DFT results

Within ωB97M-V//ωB97X-D3(BJ), electron-impact ion-pair formation from gas-phase FeI₂(CO)₄ giving FeI(CO)₄⁺ and I⁻ (remark: not checked against measurements) is found to have a reaction threshold energy from thermochemistry at 0 K of 6.67 eV.

Within PBE0-D3(BJ)//ωB97X-D3(BJ), the gas-phase dissociative electron attachment e⁻ + GeF(OH) → GeF + OH⁻ (remark: not checked against measurements) is found to have a reaction threshold energy from thermochemistry at 0 K of 2.92 eV.

Within CCSD(T)//ωB97X-D3(BJ), dissociative electron ionisation of an isolated ZnS molecule into Zn⁺, neutral S and 2 outgoing electrons (remark: not checked against measurements) is found to have a reaction threshold energy from thermochemistry at 0 K of 10.79 eV.

Within CCSD(T)//ωB97X-D3(BJ), the gas-phase dissociative ionization e⁻ + YS → Y + S⁺ + 2 e⁻ (remark: not checked against measurements; an atom's spin-orbit lowering may be too small) is found to have a reaction threshold energy from thermochemistry at 0 K of 15.50 eV.